1. pristine Mo(100) after an uptake of 5.1 S atoms nm⁻², recoil ejection of S from the surface, kick along the outward normal to the S atom, which has 5 S-Mo bonds to the surface and is outermost, 0.79 nm² cell at 0 K, one trajectory after a recoil of 7.471 eV: r2SCAN molecular dynamics instantaneous Ek of S in the surface-normal direction at 96.02 fs 0.63 eV